HSE06 on r²SCAN+rVV10 geometries predicts that 2H-WSe2 (P63/mmc) doped on the Se site to As/(As + Se) = 6.25% (2.0×10²¹ cm⁻³) (non-SOC calculation, bulk layered phase, ordered array of charge-neutral dopants, undoped lattice constants from r2SCAN+rVV10) (remark: not checked against measurements; the sampled k-points may miss some valleys) has a Fermi level position below the valence band maximum of the undoped host at the same hole concentration with a jellium background of 0.478 eV.